Crystal, Symmetry, Functional, Remark, Formation energy from the elements [eV per atom]
RuMoN2, R-3m, r2SCAN meta-GGA, doubtful: it includes the strain energy of another functional's geometry, 0.2
InCuSnBi, "P3m1, #156", DFT (PBEsol), -, 0.1
TaRuN2, "P-6, #174", DFT (PBE), -, -0.3
WOsP4, "Cm, #8", DFT (PBE), -, -0.2
Sn4SSe2Te, "C2/m, #12", PET-OMAD-S (machine-learned potential), -, -0.4
Al4P2AsSb, Cm, SCAN, doubtful: it includes the strain energy of another functional's geometry, -0.5
Ti4Ta3VC8, "C2/m, #12", PET-OMAD-S (machine-learned potential), -, -0.8
ZnIn2GeO6, "P-6m2, #187", DFT (PBE), -, -1.4
Ag3Au3Sn2, "P-6m2, #187", MACE-MPA-0 (machine-learned potential), -, -0.1
Cu2GaAlO4, "P-3m1, #164", DFT-LDA, doubtful: it includes the strain energy of another functional's geometry, -1.9
Mo2SeTe3, P3m1, r²SCAN+rVV10, -, -0.4
TiIr3O8, "P2/m, #10", DFT-LDA, -, -1.7